YbCdSn in P-62m, hexagonal by r2SCAN+SOC (remark: The undoped crystal's own electrons and holes change the coefficient by 10 μV/K or more up to 10²¹ per cm³ at 300 K, up to 10²¹ at 600 K and up to 10²¹ at 900 K, and the second set's often at heavier doping and lower temperature too. Those values, of which some even have their sign reversed, hang on the overlap, and on giving electrons and holes the same relaxation time. r2SCAN can close a real gap) -> electrical conductivity per relaxation time σ/τ of the undoped material at room temperature 19 ×10¹⁸ per Ω m s, electrical conductivity per relaxation time σ/τ of the undoped material at 600 K 60 ×10¹⁸ per Ω m s, electrical conductivity per relaxation time σ/τ of the undoped material at 900 K 97 ×10¹⁸ per Ω m s
Y2MgSnO6 in R3, rhombohedral by r2SCAN (remark: signs depend on the cell's orientation) -> Pockels coefficient r13 1.93 pm/V, Pockels coefficient r22 0.85 pm/V, Pockels coefficient r11 -0.62 pm/V, Pockels coefficient r33 -0.54 pm/V, Pockels coefficient r51 0.25 pm/V, Pockels coefficient r41 -0.18 pm/V